Calculated properties

ThSiSe (I4/mmm, No. 139), Ni<sub>Si</sub> center, 1 in 10
functional: GAM
remark: doubtful
density of states within about 0.4 eV of the Fermi energy: 0.326 states/eV per atom

Ca2MgSe3 (Immm)
functional: r2SCAN
hole conductivity effective mass (directional harmonic mean): 0.468 mₑ

(11-20)-oriented KTlI<sub>2</sub> surface (R-3m, No. 166), 9.8 Å film
functional: LDA
E<sub>vac</sub> − E<sub>VBM</sub>: 5.27 eV

BaMgZn<sub>2</sub>Al<sub>2</sub> (P-3m1, No. 164), Ga<sub>Zn</sub> center, 1 in 8
functional: PBEsol
density of states within about 0.4 eV of the Fermi energy: 0.465 states/eV per atom

La<sub>8</sub>SbP<sub>3</sub>Te<sub>4</sub> (R-3m, No. 166), V<sub>Te</sub>[0] center (site 2 of 2), 32-atom cell
functional: r2SCAN
average outward relaxation of the first-neighbor shell around the defect: 0.014 Å
greatest distance moved by any host atom: 0.040 Å

In4As3Sb (I-42m), neutral As-on-Sb antisite, 32-atom cell
functional: HSE06
calculated energy gap between occupied and unoccupied states: 0.178 eV

Fe<sub>2</sub>CoPt<sub>3</sub>, film with its surfaces parallel to the (010) planes, about 11 Å thick ({110} on the underlying tetragonal axes), with Mn for the outermost Fe
functional: r2SCAN
work function: 4.68 eV

TaCo<sub>2</sub>Cu (P4/mmm, No. 123), Cu<sub>Co</sub>[0] center, 32-atom cell
functional: r2SCAN
average outward relaxation of the first-neighbor shell around the defect: 0.018 Å
greatest distance moved by any host atom: 0.069 Å

Pt7Ag5 (P2/m)
functional: r²SCAN-L
density of states within about 0.4 eV of the Fermi energy: 0.838 states/eV per atom

Y<sub>8</sub>SiSe<sub>3</sub>S<sub>4</sub> (R-3m, No. 166), V<sub>S</sub>[0] center (site 1 of 2), 32-atom cell, from the pure elements
functional: PBEsol
formation enthalpy: 4.23 eV

BeCuGaSe<sub>3</sub> (Cm, No. 8)
functional: HSE06
calculated direct band gap: 1.823 eV

(11-20)-oriented LaPdSi surface (P6<sub>3</sub>/mmc, No. 194), 6.3 Å film
functional: r²SCAN+rVV10+SOC
work function: 3.55 eV

Ti5AlPb2 (I4/mcm)
functional: PET-MAD-S 1.6 (machine-learned potential)
atomic volume: 18.6 Å³ per atom

(110)-oriented Ti<sub>8</sub>Ta surface (I4/mmm, No. 139), 6.1 Å film
functional: optPBE-vdW
work function: 4.18 eV

IrWO<sub>5</sub> (Amm2, No. 38)
functional: PBEsol
formation energy: -1.44 eV atom⁻¹

TbRh2B2C (I4/mmm)
functional: PBEsol
atomic volume: 12.0 Å³ per atom

MnRuNiAl (F-43m, No. 216), Fe<sub>Ru</sub> center, 1 in 8
functional: r2SCAN
density of states within about 0.4 eV of the Fermi energy: 0.528 states/eV per atom
spin polarisation of the electronic states near the Fermi level: 72.27 %
net spin magnetisation per cell: 32.47 μB
largest local spin magnetic moment μ<sub>spin</sub>: 3.438 μB

PrCd<sub>2</sub>, film with its surfaces parallel to the (10-10) planes, about 9 Å thick, with Pb for the outermost Cd
functional: MGGAC
work function: 4.42 eV

LiBa<sub>5</sub>Nb<sub>4</sub>O<sub>15</sub> (R-3m, No. 166), V<sub>Ba</sub>[0] center (site 1 of 3), 25-atom cell, from the pure elements
functional: r2SCAN
formation enthalpy: 6.99 eV

Ni<sub>3</sub>Ge<sub>4</sub> (C2/m, No. 12)
functional: PBEsol
atomic volume: 13.9 Å³ per atom

TiNb<sub>3</sub>Mo<sub>2</sub>Al<sub>4</sub> (P1, No. 1)
functional: PBEsol
density of states within about 0.4 eV of the Fermi energy: 0.709 states/eV per atom
energy relative to the composition-weighted average of Ti<sub>2</sub>MoAl<sub>2</sub> and Nb<sub>2</sub>MoAl<sub>2</sub> in their C2/m forms: 1.184 meV per atom

CoRuNi<sub>4</sub>Cu<sub>6</sub> (Cm, No. 8)
functional: HSE06
calculated band gap: 0.00 eV

Hg<sub>2</sub>ZnS<sub>3</sub> (C2, No. 5), Cu<sub>Hg</sub> center, 1 in 8
functional: r2SCAN
a: 6.428 Å
b-axis lattice constant: 4.456 Å
c-axis length: 9.341 Å
average bond length at the dopant site (2 nearest neighbors): 2.206 Å
relative change in volume per atom: -2.725 %

InGa<sub>3</sub>Sc<sub>2</sub>N<sub>6</sub> (R3, No. 146)
functional: r2SCAN
atomic volume: 13.1 Å³ per atom